intermetallic Pd$_{5}$AuGa$_{6}$ [Cmmm] was studied in r2SCAN, where its real permittivity ε′ at 633 nm equals -8.5 and its imaginary part of the dielectric function at 633 nm equals 14.
Within r2SCAN, intermetallic Pd$_{2}$Pt$_{3}$Ag [P$\bar{3}$m1] is found to have a Pd 4d PDOS per atom integrated over occupied states of 9.2, a DOS-weighted average of E − E$_{F}$ over occupied Pd 4d states of -2.62 eV, a Pt 5d PDOS per atom integrated over occupied states of 9.0, a DOS-weighted average of E − E$_{F}$ over occupied Pt 5d states of -3.09 eV, an Ag 4d PDOS per atom integrated over occupied states of 9.8 and a DOS-weighted average of E − E$_{F}$ over occupied Ag 4d states of -4.49 eV.
intermetallic SrMg$_{2}$Al$_{2}$ [I4/mmm] was studied in r2SCAN, where its shear modulus equals 23.5 GPa, its modulus of elasticity equals 59.4 GPa, its negative ratio of transverse to axial strain equals 0.26, its density equals 2.45 g/cm3, its bulk modulus under hydrostatic loading equals 41.3 GPa and its A$_{U}$ equals 0.69.
the sodium copper palladium oxide Na$_{2}$CuPd$_{2}$O$_{6}$ [C2/m] was studied in r²SCAN+U, where its ⟨q$_{Bader}$⟩(Na) equals 0.88 e, its ⟨q$_{Bader}$⟩(Cu) equals 1.22 e, its ⟨q$_{Bader}$⟩(Pd) equals 1.46 e and its ⟨q$_{Bader}$⟩(O) equals -0.98 e.
the potassium sodium cadmium telluride KNaCdTe$_{2}$ [I$\bar{4}$m2] was studied in r²SCAN+rVV10, where its m$_{h}$* (ab plane) equals 3.4 m_0 and its effective mass of holes in the c direction equals 0.21 m_0.
Within r2SCAN, intermetallic CaNi$_{2}$Sn$_{2}$ [I4/mmm] is found to have an unscreened Drude plasma energy of 5.26 eV, a lowest of the three principal unscreened plasma energies of 5.18 eV, a lowest plasmon energy ħω_pl of 13.68 eV, an α$_{s}$ (opaque sample) of 43 %, a visible transmittance T$_{vis}$ at a film thickness of 10 nm of 42 % and a width of the photon-energy range with hyperbolic dispersion of 0.00 eV.
Br$_{2}$FY [Immm] was studied in r²SCAN+rVV10, where its hole effective mass along [010] equals 1.4 m_0, its effective mass of holes in the c direction equals 3.1 m_0 and its a-axis hole effective mass equals 3.7 m_0.
Within r²SCAN+rVV10, 3R-MoSe2 [R3m] is found to have a ⟨q$_{Bader}$⟩(Mo) of 1.06 e and a ⟨q$_{Bader}$⟩(Se) of -0.53 e.